r²SCAN predicts that Y2Ta3Ge4 (space group Pnma) has a D_calc of 10.00 g/cc, an energy relative to the most stable decomposition products of -51 meV per atom, an atomisation energy per atom of 6.01 eV/atom and a D(E_F) of 0.29 per eV per atom.

a search for surface states (r2SCAN+rVV10) gives Cu2MgSiSe4 (space group Pmn21) a computed surface electronic gap from a semilocal exchange-correlation functional of 1.36 eV.

r²SCAN gives a (1 -1 1)-oriented surface of Sr6Nb2O11 (space group P1) (remark: may be polar) a γ_surf of 1.11 J m-2.

r²SCAN predicts that GaOF (space group Pnma) has a D_calc of 5.11 g/cc, an energy relative to the most stable decomposition products of 22 meV per atom and an atomisation energy per atom of 4.61 eV/atom.

r2SCAN+rVV10 predicts that SrNi2Sb2 (space group I4/mmm) has a formation energy per atom of -0.57 eV/atom.

r²SCAN gives Sr2Pd3Sb2As (space group Immm) a net magnetic moment μ of 0.00 μB/atom.

r²SCAN gives K2Y2B2P4O16(OH)2 (space group P-1) a r2SCAN electronic dielectric constant of 2.51.

r²SCAN gives Co3GaC (space group Pm-3m) a bulk modulus K of 220 GPa.

r²SCAN gives Sr3Pd4P4 (space group Pmmm) a G of 46 GPa and a Young's modulus E of 119 GPa.

r²SCAN gives a (1 0 0)-oriented surface of Cu2MgSiSe2S2 (space group C2) an ionisation energy of 5.05 eV.

Experiment gives CuSe2 (phase not stated) a formation enthalpy of -10.3 kcal/mol, or -0.149 eV/atom (298 K). r²SCAN gives CuSe2 (space group Pa-3) a formation energy per atom of -0.13 eV/atom.

When LaS (Fm-3m) is measured, the formation enthalpy is -456 kJ/mol (298 K). GGA-PBEsol predicts that rock salt LaS (space group Fm-3m) has a formation energy per atom of -2.24 eV/atom.

r²SCAN gives PbOs2O6 (space group P-31m) a D_calc of 9.03 g/cc, an energy relative to the most stable decomposition products of 45 meV per atom and an atomisation energy per atom of 5.18 eV/atom.

r²SCAN predicts that half-Heusler HfNiSn has a formation energy per atom of -0.69 eV/atom.

GGA-PBEsol predicts that CoAl6Sn2 (space group P-62m) has a D_calc of 4.69 g/cc, an energy relative to the most stable decomposition products of 94 meV per atom and a D(E_F) of 0.30 per eV per atom.

r²SCAN predicts that a (1 1 0)-oriented surface of TaNi2 (space group I4/mmm) has a r2SCAN molecular adsorption energy of CH4 of -0.20 eV.

r2SCAN+rVV10 predicts that a neutral Se vacancy in Pb2SiSe4 (space group P21/c) (Se-rich) has a ΔE_f of 2.19 eV.

r²SCAN gives LiGdTe2 (space group R-3m) a D_calc of 5.90 g/cc, an energy relative to the most stable decomposition products of -27 meV per atom and an atomisation energy per atom of 4.05 eV/atom.

r²SCAN gives a (0 1 0)-oriented surface of HfZr2N (space group Cmc21) a r²SCAN adsorption energy of H of -1.20 eV.

r²SCAN gives SiTe (space group Cmc21) a bulk modulus K of 21 GPa.

r²SCAN predicts that a (0001)-oriented surface of TiIrZn (space group P-3m1) has a γ_surf of 1.74 J m-2.

r²SCAN gives a (1 0 0)-oriented surface of La4Zn2N (space group C2/m) a γ_surf of 0.78 J m-2.

r2SCAN+rVV10 gives Li4Ba3As4 (space group Immm) a bulk modulus K of 41 GPa.

r²SCAN predicts that Ta2Ni3S8 (space group Pbam) has a D_calc of 5.37 g/cc, an energy relative to the most stable decomposition products of -33 meV per atom and an atomisation energy per atom of 4.99 eV/atom.